Calculated properties

When the (001) surface of Ir2O2F3 [C2/c] (8.1 Å film) is calculated with HSE, the calculated energy gap is 0.0 eV.